Calculated properties

[rev-vdW-DF2] Al(CH3O)Cl2 adsorbed on Al-terminated Al3Ta(110): minimum bond length from adsorbed-species aluminum to surface tantalum = 2.74 Å, d_min(Al_ads-Al_surf) = 2.83 Å, minimum bond length from adsorbed-species oxygen to surface aluminum = 1.88 Å, minimum bond length from adsorbed-species chlorine to surface aluminum = 2.43 Å, intra-adsorbate C–H bond length = 1.10 Å, intra-adsorbate Al–O bond length = 1.85 Å